DFT results

When Pb4Gd3BiO14 (R-3m) is calculated with DFT-r2SCAN, the magnetic moment per atom is 0.32 μB/atom.
When Y2Hf3Ge4 (P4_12_12) is calculated with DFT-r2SCAN, the magnetic moment per atom is 0.03 μB/atom.
When Ba5Sr3 (Pmm2) is calculated with DFT-r2SCAN, the magnetic moment per atom is 0.01 μB/atom.
We ran r2SCAN+U on RaCuFeF7 (C2) and found that its magnetic moment per atom is 0.00 μB/atom.
When CuScF5 (C2/c) is calculated with r2SCAN+U, the magnetic moment per atom is 0.00 μB/atom.
When Rb2PuCl6 (P6_3mc) is calculated with r2SCAN+rVV10, the magnetic moment per atom is 0.44 μB/atom.
We ran DFT-r2SCAN on Ca2CoZnN (P4/mmm) and found that its magnetic moment per atom is 0.00 μB/atom.
We ran DFT-r2SCAN on Mo6Mn6P7 (P-6) and found that its magnetic moment per atom is 0.00 μB/atom.